Simulation summary

scalar-relativistic Hartree-Fock run on an isolated pair of neutral Ru and Ba atoms, lowest electronic state found, relative to the separate atoms (remark: not checked against measurements) finished: interatomic potential energy U(r) at r = 0.8 Å = 679.7 eV, interatomic potential energy U(r) at r = 0.9 Å = 434.7 eV, interatomic potential energy U(r) at r = 1 Å = 277.8 eV, interatomic potential energy U(r) at r = 1.1 Å = 175.8 eV, interatomic potential energy U(r) at r = 1.2 Å = 111.1 eV, interatomic potential energy U(r) at r = 1.3 Å = 70.50 eV
r²SCAN run on Y- and H-doped o-Hf0.5Zr0.5O2 (Pca2₁), Y on 3.12% of cation sites and H on 1.56% of anion sites, stress-free, one quasi-random Zr16Hf15YO63H cell, single domain, axis 1 the long one and 3 along the polarization as counted from fluorite (remark: not checked against measurements) finished: piezoelectric coefficient e33 = -1.33 C/m², piezoelectric coefficient e31 = -1.78 C/m², piezoelectric coefficient e32 = -1.63 C/m², piezoelectric coefficient e15 = -0.27 C/m², piezoelectric coefficient e24 = 0.66 C/m²
r2SCAN with semicore states run on amorphous In-Ga-Zn-O (In:Ga:Zn = 1:3:6), Zn atom (bonded to 5 O at 1.90 to 2.48 Å), defect-free, quenched sample 1 (remark: such values missed their lab check; a learned potential made the glass; the sign means little, as η is near 1) finished: ⁶⁷Zn quadrupole coupling constant (C_Q) = 15.0 MHz
r²SCAN run on LiAg2Ge in Fm-3m (remark: not checked against measurements) finished: fraction of the Fermi surface area on open sheets = 94 %, Sh,closed/SFS (area ratio, closed hole pockets to total Fermi surface) = 6 %